Calculated properties

PET-OMat-S+D3(BJ) (machine-learned potential) predicts that Cd2SeTe in R3m (+2.4% biaxial strain in the (0001) plane, other dimensions held) has an E(ε) − E(0) of 10.76 meV/atom and a ⟨σ_∥⟩ (tension positive) of 2.173 GPa.
GW (G₀W₀@PBE) gives wurtzite AlAs in P6_3mc a computed direct band gap of 2.478 eV. When AlAs (F-43m) is measured, the smallest direct gap is 3.13 eV.
MACE-MPA-0 (machine-learned potential) predicts that KLaTi2O6 in P4/mmm has an atomic volume of 12.2 Å³/atom.
DFT-PBE gives LiNaAs2F12 in R-3m (at 3 GPa) an atomic volume of 14.3 Å³/atom.
DFT-PBE gives CrVH in Cm (+3% biaxial strain in the (001) plane) an atomic volume of 9.3 Å³/atom.
r2SCAN+D3(BJ) gives pyrochlore Zr2Lu2O7 in Fd-3m an atomic volume of 12.7 Å³/atom.
DFT-PBE predicts that ZrMgCl3 in Cmcm (remark: doubtful: a missing or small moment may come from starting with too little spin, or none) has a D(E) averaged from about 0.2 eV below to about 0.2 eV above E_F of 0.893 states/eV per atom.
DFT-r2SCAN predicts that Ti2ZrHfSi2Ge2 in Pm (-2% biaxial strain in the (100) plane) has an atomic volume of 16.3 Å³/atom.